DFT results

MoW₂Ge₃Si₃ (I4mm), +1% biaxial strain parallel to (001) | r2SCAN meta-GGA | energy difference ΔE with respect to the unstrained lattice: 3.971 meV atom⁻¹ | average in-plane stress (tensile positive): 4.552 GPa
Ga₃ScO₆ (Cm) | PW91 (remark: doubtful) | harmonic mean of the directional hole effective masses: 1.109 m₀